Ga₄AuRu₂ (I4/mmm) was studied in r2SCAN meta-GGA, where its mass per unit volume equals 10.23 g/cm³, its mean distance to the closest neighbouring atom equals 2.615 Å, its lattice parameter a equals 6.058 Å, its length of lattice vector c equals 6.000 Å and its average of the 8 shortest interatomic distances from the Au site equals 2.615 Å.